Simulation summary

Task: estimate the DFT-r2SCAN result for ScPdPtAl in F4̄3m.
Answer: mean Bader basin volume (Sc) 9.5 Å³, mean Bader basin volume (Pd) 20.4 Å³, mean Bader basin volume (Pt) 25.8 Å³ and mean Bader basin volume (Al) 8.1 Å³

Q: What does DFT-r2SCAN give for Sr₂RhAl₃ in P6₃/mmc?
A: The mean Bader basin volume (Sr) is 19.0 Å³, the mean Bader basin volume (Rh) is 31.8 Å³ and the mean Bader basin volume (Al) is 20.8 Å³.

Q: What does DFT-r2SCAN give for V₄ZnC₂As in P6̄m2?
A: The mean Bader basin volume (V) is 9.2 Å³, the mean Bader basin volume (Zn) is 18.1 Å³, the mean Bader basin volume (C) is 11.0 Å³ and the mean Bader basin volume (As) is 17.6 Å³.

Task: estimate the DFT-r2SCAN result for Ca₆Ag₁₆N in Im3̄m.
Answer: mean Bader basin volume (Ca) 14.8 Å³, mean Bader basin volume (Ag) 22.3 Å³ and mean Bader basin volume (N) 23.0 Å³

Q: What does DFT-r2SCAN give for Hf₄C₃S in R3̄m?
A: The mean Bader basin volume (Hf) is 11.8 Å³, the mean Bader basin volume (C) is 14.2 Å³ and the mean Bader basin volume (S) is 20.8 Å³.

Task: estimate the DFT-r2SCAN result for IrAu₃Zn₄ in P4/mmm.
Answer: mean Bader basin volume (Ir) 18.4 Å³, mean Bader basin volume (Au) 19.6 Å³ and mean Bader basin volume (Zn) 10.8 Å³

Q: What does DFT-r2SCAN give for La₂Pt₉Ga in Cmmm?
A: The mean Bader basin volume (La) is 20.0 Å³, the mean Bader basin volume (Pt) is 18.9 Å³ and the mean Bader basin volume (Ga) is 12.6 Å³.

Q: What does r2SCAN+rVV10 give for ordered LaTe₀.₇₅S₀.₂₅ in Cmmm?
A: The mean Bader basin volume (La) is 24.5 Å³, the mean Bader basin volume (Te) is 41.9 Å³ and the mean Bader basin volume (S) is 29.7 Å³.

Task: estimate the DFT-r2SCAN result for Sc2FeCo2 in Immm.
Answer: mean Bader basin volume (Sc) 11.3 Å³, mean Bader basin volume (Fe) 17.4 Å³ and mean Bader basin volume (Co) 18.7 Å³

Task: estimate the DFT-r2SCAN result for ScZrTi₂Bi₂ in I4mm.
Answer: mean Bader basin volume (Sc) 13.1 Å³, mean Bader basin volume (Zr) 19.0 Å³, mean Bader basin volume (Ti) 15.6 Å³ and mean Bader basin volume (Bi) 34.7 Å³

Task: estimate the DFT-r2SCAN result for La₂RhPd₃In₂ in P3m1.
Answer: mean Bader basin volume (La) 21.8 Å³, mean Bader basin volume (Rh) 22.5 Å³, mean Bader basin volume (Pd) 22.1 Å³ and mean Bader basin volume (In) 21.1 Å³

Task: estimate the DFT-r2SCAN result for NiPd₅ in R32.
Answer: mean Bader basin volume (Ni) 11.4 Å³ and mean Bader basin volume (Pd) 15.1 Å³

Task: estimate the DFT-r2SCAN result for BiMgVO₅ in P2₁/c.
Answer: mean Bader basin volume (Bi) 20.1 Å³, mean Bader basin volume (Mg) 4.8 Å³, mean Bader basin volume (V) 7.5 Å³ and mean Bader basin volume (O) 15.8 Å³

Task: estimate the DFT-r2SCAN result for LaY₂Mg₂ in Cmcm.
Answer: mean Bader basin volume (La) 32.9 Å³, mean Bader basin volume (Y) 27.7 Å³ and mean Bader basin volume (Mg) 31.3 Å³

Q: What does DFT-r2SCAN give for LaPd₈P₂ in C2/m?
A: The mean Bader basin volume (La) is 20.1 Å³, the mean Bader basin volume (Pd) is 16.5 Å³ and the mean Bader basin volume (P) is 13.3 Å³.

Q: What does DFT-r2SCAN give for Ba₂Zn₂B₆O₁₃ in P1̄?
A: The mean Bader basin volume (Ba) is 25.3 Å³, the mean Bader basin volume (Zn) is 11.1 Å³, the mean Bader basin volume (B) is 1.4 Å³ and the mean Bader basin volume (O) is 15.3 Å³.

Q: What does r2SCAN+rVV10 give for KAgTeCl₆ in P312?
A: The mean Bader basin volume (K) is 21.8 Å³, the mean Bader basin volume (Ag) is 19.6 Å³, the mean Bader basin volume (Te) is 17.3 Å³ and the mean Bader basin volume (Cl) is 33.5 Å³.

Q: What does DFT-r2SCAN give for Sc₂OsZn in P4/mmm?
A: The mean Bader basin volume (Sc) is 10.7 Å³, the mean Bader basin volume (Os) is 26.1 Å³ and the mean Bader basin volume (Zn) is 22.7 Å³.

Task: estimate the r2SCAN+rVV10 result for TaOBrCl2 in C2/m.
Answer: mean Bader basin volume (Ta) 10.6 Å³, mean Bader basin volume (O) 14.4 Å³, mean Bader basin volume (Br) 35.6 Å³ and mean Bader basin volume (Cl) 28.7 Å³

Q: What does r2SCAN+rVV10 give for C₁₄H₁₄ClN₃O in P1̄?
A: The mean Bader basin volume (C) is 9.9 Å³, the mean Bader basin volume (H) is 5.3 Å³, the mean Bader basin volume (O) is 15.6 Å³, the mean Bader basin volume (N) is 14.0 Å³ and the mean Bader basin volume (Cl) is 37.1 Å³.

Q: What does DFT-r2SCAN give for YMg₅Pd₂ in Immm?
A: The mean Bader basin volume (Y) is 18.9 Å³, the mean Bader basin volume (Mg) is 10.6 Å³ and the mean Bader basin volume (Pd) is 48.3 Å³.

Q: What does DFT-r2SCAN give for La₂Al₃Ge in P6̄m2?
A: The mean Bader basin volume (La) is 24.7 Å³, the mean Bader basin volume (Al) is 18.7 Å³ and the mean Bader basin volume (Ge) is 33.3 Å³.

Q: What does DFT-r2SCAN give for monoclinic lithium cesium sulfate?
A: The mean Bader basin volume (Cs) is 35.9 Å³, the mean Bader basin volume (Li) is 3.0 Å³, the mean Bader basin volume (S) is 3.4 Å³ and the mean Bader basin volume (O) is 17.2 Å³.

Task: estimate the DFT-r2SCAN result for LaYNi₂Ge₂ in P3̄m1.
Answer: mean Bader basin volume (La) 22.4 Å³, mean Bader basin volume (Y) 15.2 Å³, mean Bader basin volume (Ni) 17.8 Å³ and mean Bader basin volume (Ge) 23.0 Å³